{"compound": "Zr3S3Se2Te", "space_group": "P3m1", "system": "+1.6% biaxial strain in the (0001) plane", "method": "sX-LDA", "calculated band-gap energy [eV]": 0.00}
{"compound": "tetragonal Sc3ZrAu2", "space_group": "P4/mmm", "method": "MACE-MPA-0 (machine-learned potential)", "formation energy [eV per atom]": -0.53}
{"compound": "orthorhombic TiAg6Al5", "space_group": "Cmmm", "system": "(001)-plane biaxial strain: +1.5%", "method": "r²SCAN", "density of states within about 0.4 eV of the Fermi energy [states/eV per atom]": 0.411, "strain energy per atom [meV atom⁻¹]": 1.976, "average in-plane stress (tensile positive) [GPa]": 1.082}
{"compound": "Ga2AlN2P", "space_group": "Imm2", "system": "+1% biaxial strain in the (010) plane", "method": "HSE", "strong-absorption onset (α = 10 μm⁻¹) [eV]": 3.780, "reflectivity at 589 nm [%]": 20.66, "589 nm refractive index": 2.667, "Im(ñ) at 589 nm": 0.022, "193 nm refractive index": 2.843, "Im(ñ) at 193 nm": 1.845}